DFT results

Task: estimate the DFT-r2SCAN result for LuBi(BO3)2 (R-3, rhombohedral).
Answer: theoretical band-gap energy 4.4 eV

Q: What does G0W0 from r2SCAN (with r2SCAN's spin-orbit coupling added) give for BiSbO2S (C2/m, monoclinic)?
A: The theoretical direct bandgap E_g,dir (G0W0 with SOC) is 2.33 eV and the smallest vertical gap minus band gap by single-shot GW including spin-orbit effects is 0.00 eV.

Q: What does DFT-HSE06 give for Na2Ba2YB3N6 (Fmmm, orthorhombic)?
A: The net spin moment is 0.0 μ_B/atom.

Q: What does DFT-r2SCAN give for CoRuAl2 (P4/mmm, tetragonal)?
A: The net spin moment is 0.0 μ_B/atom.